Simulation summary

* rhombohedral LiBiCl6 [R-3, #148], under uniaxial strain of +2% in the [0001] direction: GGA-PBEsol calculated energy band gap 0.76 eV